* ScAuO2 (space group P63/mmc), (0001) biaxial strain, ε = +0.5%: GGA-PBEsol (remark: doubtful) conduction-band effective mass 0.63 m0
* SnPtS4 (space group P3m1), periodic 1/1 multilayer: DFT-LDA conduction-band effective mass 0.52 m0